Computed values

1. V6PtSn [#200]: DFT-r2SCAN electrons per atom (filled shells, Sn 5p) 3.2, band centre from the Fermi level (filled shells, Sn 5p) -3.76 eV
2. Ca6Cu2Al [#71]: DFT-r2SCAN electrons per atom (filled shells, Cu 3d) 9.9, band centre from the Fermi level (filled shells, Cu 3d) -3.00 eV, electrons per atom (filled shells, Al 3p) 3.6, band centre from the Fermi level (filled shells, Al 3p) -1.03 eV
3. C12H8F3N3O [P-1]: r2SCAN+rVV10 electrons per atom (filled shells, C 2p) 2.6, band centre from the valence band top (filled shells, C 2p) -5.15 eV, electrons per atom (filled shells, H 1s) 0.7, band centre from the valence band top (filled shells, H 1s) -5.99 eV, electrons per atom (filled shells, O 2p) 4.6, band centre from the valence band top (filled shells, O 2p) -3.01 eV
4. Ag2P3 [#12]: DFT-r2SCAN electrons per atom (filled shells, Ag 4d) 9.8, band centre from the valence band top (filled shells, Ag 4d) -4.45 eV, electrons per atom (filled shells, P 3p) 3.6, band centre from the valence band top (filled shells, P 3p) -4.26 eV
5. BiGaAsO6 [#163]: DFT-r2SCAN electrons per atom (filled shells, Ga 4p) 0.7, band centre from the Fermi level (filled shells, Ga 4p) -4.48 eV, electrons per atom (filled shells, As 4s) 0.7, band centre from the Fermi level (filled shells, As 4s) -9.91 eV, electrons per atom (filled shells, As 4p) 1.1, band centre from the Fermi level (filled shells, As 4p) -5.89 eV
6. Pb2MnReO6 [#107]: r2SCAN+U electrons per atom (filled shells, Re 5d) 4.1, band centre from the valence band top (filled shells, Re 5d) -6.05 eV, electrons per atom (filled shells, O 2p) 4.9, band centre from the valence band top (filled shells, O 2p) -4.69 eV
7. Y8Ge5Sb [#82]: DFT-r2SCAN electrons per atom (filled shells, Sb 5s) 1.5, band centre from the Fermi level (filled shells, Sb 5s) -10.07 eV, electrons per atom (filled shells, Sb 5p) 3.8, band centre from the Fermi level (filled shells, Sb 5p) -3.23 eV
8. PbCo3(P2O7)2 [#14]: r2SCAN+U electrons per atom (filled shells, P 3p) 1.1, band centre from the valence band top (filled shells, P 3p) -6.11 eV, electrons per atom (filled shells, O 2p) 5.1, band centre from the valence band top (filled shells, O 2p) -3.76 eV
9. perovskite YGaO3 [Pnma]: DFT-r2SCAN electrons per atom (filled shells, Y 4d) 1.1, band centre from the valence band top (filled shells, Y 4d) -2.27 eV, electrons per atom (filled shells, Ga 4s) 0.5, band centre from the valence band top (filled shells, Ga 4s) -5.56 eV, electrons per atom (filled shells, Ga 4p) 0.7, band centre from the valence band top (filled shells, Ga 4p) -3.26 eV
10. K2USn2S6 [C2/m]: r2SCAN+rVV10 electrons per atom (filled shells, K 3p) 6.0, band centre from the valence band top (filled shells, K 3p) -13.74 eV, electrons per atom (filled shells, U 6d) 2.9, electrons per atom (filled shells, U 5f) 2.7, band centre from the valence band top (filled shells, U 5f) -1.46 eV, electrons per atom (filled shells, Sn 5s) 1.8
11. C8H10CdCl2N4 [#7]: r2SCAN+rVV10 electrons per atom (filled shells, Cd 4d) 10, band centre from the valence band top (filled shells, Cd 4d) -6.88 eV, electrons per atom (filled shells, C 2p) 2.8, band centre from the valence band top (filled shells, C 2p) -5.12 eV, electrons per atom (filled shells, N 2p) 3.3, band centre from the valence band top (filled shells, N 2p) -4.85 eV
12. Ir3Pt [#123]: DFT-r2SCAN electrons per atom (filled shells, Ir 5d) 7.8, band centre from the Fermi level (filled shells, Ir 5d) -3.87 eV, electrons per atom (filled shells, Pt 5d) 8.9, band centre from the Fermi level (filled shells, Pt 5d) -4.06 eV
13. KPaTiO5 [#15]: DFT-r2SCAN electrons per atom (filled shells, K 3p) 6.0, band centre from the valence band top (filled shells, K 3p) -11.08 eV, electrons per atom (filled shells, Pa 6d) 1.6, band centre from the valence band top (filled shells, Pa 6d) -2.77 eV, electrons per atom (filled shells, Pa 5f) 1.5, band centre from the valence band top (filled shells, Pa 5f) -1.60 eV
14. Mg4Pd5Au4 [I4/m]: DFT-r2SCAN electrons per atom (filled shells, Pd 4d) 9.6, band centre from the Fermi level (filled shells, Pd 4d) -2.65 eV, electrons per atom (filled shells, Au 5d) 9.8, band centre from the Fermi level (filled shells, Au 5d) -4.65 eV
15. MgNbNi2 [#225]: DFT-r2SCAN electrons per atom (filled shells, Nb 4d) 4.6, band centre from the Fermi level (filled shells, Nb 4d) -2.70 eV, electrons per atom (filled shells, Ni 3d) 8.9, band centre from the Fermi level (filled shells, Ni 3d) -2.19 eV
16. ScAu [P21/m]: DFT-r2SCAN electrons per atom (filled shells, Sc 3d) 1.9, band centre from the Fermi level (filled shells, Sc 3d) -2.12 eV, electrons per atom (filled shells, Au 5d) 9.6, band centre from the Fermi level (filled shells, Au 5d) -5.23 eV